DFT results

Compound	Theory	Remark	Migration energy of the Li–vacancy pair on Rh sites [eV]	Migration barrier of the Li interstitial or interstitialcy [eV]
volume diffusion of lithium in rhodium	DFT (r2SCAN)	this method missed its lab check	1.68	1.66